Computed values

When C8H8Cl2CuN4O8 (#15) is calculated with r²SCAN+rVV10, the hole eff. mass (c direction) is 3.6 m_0 and the mh* along b is 21 m_0.
When C23H16O (#2) is calculated with r²SCAN+rVV10, the effective mass of holes at 8° to the c-axis is 5.8 m_0 and the valence-band hole effective mass at an angle of 8° to the reciprocal axis a* is 10 m_0.
We ran r²SCAN+U on CoVO3 (#2) and found that its hole effective mass mh* at 17° to the [1−11] axis is 9.6 m_0 and its mh* (17° from b) is 20 m_0.
When Sr3TeO6 (P-1) is calculated with r²SCAN, the effective mass of holes at 20° to the a-axis is 16 m_0, the mh* (21° from b) is 24 m_0 and the hole effective mass at 7° from the normal to the ab plane is 29 m_0.